Simulation summary

Calculations on Mo(CH₂CHCHCH₂)₃* → Mo(CH₂CHCHCH₂)₂(CH₂CHCCH₂)* + H* on Mo(110) already carrying 11.4 × 10¹⁴ O adatoms/cm² (surface cell area 1.75 nm²) with harmonic transition-state theory on optB88-vdW//rev-vdW-DF2 (remark: the same calculation in rev-vdW-DF2 missed its lab check on clean surfaces' barriers; the layer has a lower arrangement that the search missed; the barrier may be far too high, as the path may not begin at the reactant's lowest pose; the layer rearranges into a higher form than its reference, and a lower one may exist; any barrier to entering the layer is left out; may be too fast, as any rise to the separated fragments isn't counted) yield a log10 of the reaction probability per collision from the gas (300 °C, if the layer doesn't block it) of 0.0. With harmonic transition-state theory on optB88-vdW//rev-vdW-DF2, we obtain for the reaction Ru(dmbd)(CO)3* → Ru(dmbd)(CO)2* + CO* on Ru(0001) precovered with 7.5 NH per nm² (1.59 nm² cell, dmbd: 2,3-dimethylbutadiene) (remark: the same calculation in rev-vdW-DF2 missed its lab check on clean surfaces' barriers; the layer has a lower arrangement that the search missed; may be too fast, as any rise to the separated fragments isn't counted) a log10 of the reaction probability per collision from the gas (300 °C, if the layer doesn't block it) of 0.0. With harmonic transition-state theory on RPBE//rev-vdW-DF2, we obtain for the dissociation of adsorbed CH₃CH₂OH into adsorbed CH₂CH₂OH and H on the Rh(111) surface precovered with 1.9 MeCp ligands per nm² (surface cell area 1.57 nm²) (remark: any barrier to entering the layer is left out) a log10 of the reaction probability per collision from the gas (300 °C, if the layer doesn't block it) of -15.4.